{"compound": "hexagonal Gd2O2S", "space_group": "P-3m1", "system": "(10-11) surface plane, 8.9-Å-thick slab", "method": "HISS", "net moment [μB per atom]": 2.8}
{"compound": "Ti5WMn4", "space_group": "P4/mmm", "system": "(110) surface, 4.2 Å film", "method": "DFT (PBEsol)", "net moment [μB per atom]": 0.1}
{"compound": "Co2Ni8Pt", "space_group": "C2/m", "system": "(1 0 0) surface plane, 18.4-Å-thick slab", "method": "HSEsol", "net moment [μB per atom]": 1.0}
{"compound": "Fe3Ga2", "space_group": "R-3m", "system": "(10-11) surface plane, 13.5-Å-thick slab", "method": "BLYP", "net moment [μB per atom]": 1.3}
{"compound": "InNi2Np2", "space_group": "P4/mbm", "system": "(1 0 0) surface plane, 3.5-Å-thick slab", "method": "DFT (r2SCAN)", "remark": "not the ground state", "net moment [μB per atom]": 1.7}
{"compound": "PuCl3", "space_group": "P63/m", "method": "hybrid DFT (HSE06)", "net moment [μB per atom]": 1.2}
{"compound": "AlCoY2", "space_group": "P4/mmm", "system": "(1 1 0) surface plane, 4.8-Å-thick slab", "method": "hybrid DFT (HSE06)", "net moment [μB per atom]": 0.1}
{"compound": "CrP4", "system": "(001) film, with a thickness of about 11 Å", "method": "DFT (r2SCAN)", "remark": "doubtful", "net moment [μB per atom]": 0.1}
{"compound": "ScTiNi", "space_group": "P-62m", "system": "(10-10) surface, 3.6 Å film", "method": "PBEsol+SOC", "net moment [μB per atom]": 0.3}
{"compound": "Ni3Pt", "space_group": "R-3m", "system": "(11-20) surface plane, 5.2-Å-thick slab", "method": "DFT (r2SCAN)", "remark": "doubtful: the cell isn't fully relaxed", "net moment [μB per atom]": 0.7}
{"compound": "NaMn3O6", "space_group": "C2/m", "system": "(010) surface, 12.6 Å film", "method": "DFT (r2SCAN)", "net moment [μB per atom]": 0.9}
{"compound": "CdCl6CrTl", "space_group": "P312", "system": "(11-20) surface plane, 6.5-Å-thick slab", "method": "DFT (r2SCAN)", "net moment [μB per atom]": 0.3}
{"compound": "NiGaO3", "system": "(001) film, about 9 Å thick ({0001} on the underlying hexagonal axes), with In for the outermost Ga", "method": "DFT (PBEsol)", "net moment [μB per atom]": 0.2}
{"compound": "rock-salt CrN", "space_group": "Fm-3m", "system": "(001) surface, 6.1 Å film", "method": "DFT (PBEsol)", "remark": "not the ground state", "net moment [μB per atom]": 0.9}
{"compound": "Br2Cs2I4U", "space_group": "I4/mmm", "method": "DFT (r2SCAN)", "net moment [μB per atom]": 0.2}
{"compound": "Au2MgMn", "space_group": "P4/mmm", "system": "(1 1 0) surface plane, 6.8-Å-thick slab", "method": "DFT (PBEsol)", "net moment [μB per atom]": 1.1}
{"compound": "Co2Fe3", "space_group": "I4/mmm", "system": "(0 0 1) surface plane, 7.0-Å-thick slab", "method": "r2SCAN+SOC", "net moment [μB per atom]": 2.6}
{"compound": "MnFe2Pt8", "space_group": "C2/m", "system": "(100) surface, 13.3 Å film", "method": "vdW-DF2", "net moment [μB per atom]": 1.1}
{"compound": "LaYNi7", "space_group": "R3m", "method": "DFT (PBEsol)", "net moment [μB per atom]": 0.1}
{"compound": "Al2PdTi3", "system": "(100) film, approximately 10 Å in thickness, {110}-oriented in the parent tetragonal frame, zinc in place of the outermost aluminum", "method": "DFT (r2SCAN)", "remark": "doubtful", "net moment [μB per atom]": 0.5}
{"compound": "CrGeO4", "space_group": "I41md", "system": "(1 0 0) surface plane, 9.3-Å-thick slab", "method": "hybrid DFT (HSE06)", "net moment [μB per atom]": 0.3}
{"compound": "Co5FePd2", "space_group": "P3m1", "system": "(11-20) surface plane, 5.1-Å-thick slab", "method": "HSE12", "remark": "doubtful: the cells may be in different spin or electronic states, so their differences needn't come from the stated change", "net moment [μB per atom]": 1.8}
{"compound": "Ba2SrFeO6", "space_group": "I4/m", "system": "(100) surface, 8.8 Å film", "method": "DFT (PBEsol)", "net moment [μB per atom]": 0.4}
{"compound": "AuCrTe2", "space_group": "R-3m", "system": "(10-10) surface plane, 3.4-Å-thick slab", "method": "hybrid DFT (HSE06)", "net moment [μB per atom]": 0.8}